DFT results

With G₀W₀@r2SCAN, before the exciton, we obtain for C40 CrSi2 a calculated band gap by G0W0, before the exciton of 0.53 eV. With G₀W₀@r2SCAN, before the exciton, we obtain for Sc2Te5O13 (P-1) a calculated band gap by G0W0, before the exciton of 4.67 eV. Calculations on CuAu-ordered GaAs0.5P0.5 with G₀W₀@r2SCAN, before the exciton yield a calculated band gap by G0W0, before the exciton of 2.04 eV. Calculations on Bi2Mo3O12 (P21/c) with G₀W₀@r2SCAN, before the exciton yield a calculated band gap by G0W0, before the exciton of 4.18 eV. Calculations on InRhO3 perovskite with G₀W₀@r2SCAN, before the exciton yield a calculated band gap by G0W0, before the exciton of 1.47 eV. With G₀W₀@r2SCAN, before the exciton, we obtain for pyrochlore Y2Ti2O7 (Fd-3m) a calculated band gap by G0W0, before the exciton of 4.81 eV. With G₀W₀@r2SCAN, before the exciton, we obtain for Ba3Si6O12N2 (P-3) a calculated band gap by G0W0, before the exciton of 7.57 eV. With G₀W₀@r2SCAN, before the exciton, we obtain for (C6H13N2)(H2AsO4)·H2O (P-1) a calculated band gap by G0W0, before the exciton of 7.44 eV. Calculations on MgIn2S4 (Fd-3m) with G₀W₀@r2SCAN, before the exciton yield a calculated band gap by G0W0, before the exciton of 3.12 eV. With G₀W₀@r2SCAN, before the exciton, we obtain for LaSbO3 (P21/m) a calculated band gap by G0W0, before the exciton of 3.67 eV. With G₀W₀@r2SCAN, before the exciton, we obtain for Na3ErV2O8 (P2_1/c) (remark: 4f levels left out) a calculated band gap by G0W0, before the exciton of 6.32 eV. Calculations on ordered Cd0.75Zn0.25S (P-43m) with G₀W₀@r2SCAN, before the exciton yield a calculated band gap by G0W0, before the exciton of 2.60 eV. Calculations on jeppeite (K2Ti6O13) (C2/m) with G₀W₀@r2SCAN, before the exciton yield a calculated band gap by G0W0, before the exciton of 4.77 eV. With G₀W₀@r2SCAN, before the exciton, we obtain for SrZnO2 (Pnma) a calculated band gap by G0W0, before the exciton of 4.47 eV. Calculations on K2Cd2O3 (P2_1/c) with G₀W₀@r2SCAN, before the exciton yield a calculated band gap by G0W0, before the exciton of 2.15 eV. With G₀W₀@r2SCAN, before the exciton, we obtain for Ga2GeO5 (Pnnm) a calculated band gap by G0W0, before the exciton of 5.36 eV.